r2SCAN+U and HSE06 predicts that Li3UO4 (I4/mmm) has a low-frequency dielectric constant of 20.
r2SCAN and r2SCAN+rVV10 predicts that TlHoTe2 (R-3m) has a wavenumber of the highest-lying longitudinal polar phonon of 161 cm^-1.
DFT-r2SCAN gives Na3AuO2 (P4_2/mnm) a Na RMS displacement per axis at 298 K of 0.140 Å, an Au RMS displacement per axis at 298 K of 0.106 Å and an O RMS displacement per axis at 298 K of 0.112 Å.
HSE06 + SOC gives n-type conduction in 2H-WS2 a peak relaxation-time-normalized power factor at room temperature of 36 ×10¹⁰ W/(m K² s), a peak relaxation-time-normalized power factor at 600 K of 78 ×10¹⁰ W/(m K² s) and a peak relaxation-time-normalized power factor at 900 K of 110 ×10¹⁰ W/(m K² s).
DFT-r2SCAN predicts that CsV3O8 (P2_1/m) has an average on-site force constant of Cs of 28 N/m, an average on-site force constant of V of 622 N/m and an average on-site force constant of O of 258 N/m.
r2SCAN+rVV10 gives Cs2BeCl4 (Pnma) an E_above_hull of 0.0 meV per atom, an E_coh of 3.71 eV per atom and a calculated density of 3.31 g/cc.
DFT-r2SCAN predicts that ScWN3 (R3c) (remark: signs depend on the cell's orientation) has a second-order non-linear optical coefficient d33 of -95.7 pm/V, a second-order non-linear optical coefficient d22 of 19.2 pm/V and a second-order non-linear optical coefficient d31 of -10.5 pm/V.
DFT-r2SCAN predicts that SrGa2O4 (P21) has a n for E ∥ (θ = 9° from z, φ = 180° from x) of 1.764, a refractive index nb (E ∥ b) of 1.784 and a n for E ∥ (θ = 81° from z, φ = 0° from x) of 1.791.
DFT-r2SCAN predicts that K2Cu3US5 (Cmcm) has an rms vibrational amplitude of U in the a direction at 298 K of 0.074 Å, a square root of the b-axis mean-square displacement of U at 298 K of 0.097 Å, a u_rms of U along c at 298 K of 0.082 Å, an rms vibrational amplitude of S in the a direction at 298 K of 0.098 Å, a square root of the b-axis mean-square displacement of S at 298 K of 0.104 Å and a u_rms of S along c at 298 K of 0.098 Å.
HSE06 + SOC predicts that n-type conduction in PdP2O6 (Pmna) (remark: The electrons are so heavy that they may hop rather than move in bands, which the calculation assumes) has a thermopower S with 1e+18 carriers/cm³ at room temperature of -725 μV/K, a thermopower S with 1e+19 carriers/cm³ at room temperature of -527 μV/K, a thermopower S with 1e+20 carriers/cm³ at room temperature of -330 μV/K and a thermopower S with 1e+21 carriers/cm³ at room temperature of -140 μV/K.
HSE06 + SOC gives holes in CTAS (Ca3Al3TaSi2O14) a peak relaxation-time-normalized power factor at room temperature of 14 ×10¹⁰ W/(m K² s), a peak relaxation-time-normalized power factor at 600 K of 16 ×10¹⁰ W/(m K² s) and a peak relaxation-time-normalized power factor at 900 K of 17 ×10¹⁰ W/(m K² s).
r2SCAN and HSE06 gives Gd3Bi5O12 (I-43m) a maximum thickness-shear-mode (TSM) coupling coefficient k² of 0.7 %, a maximum e31,f of 0.24 C/m2 and a largest energy harvesting figure of merit e31,f²/ε of 0.36 GPa.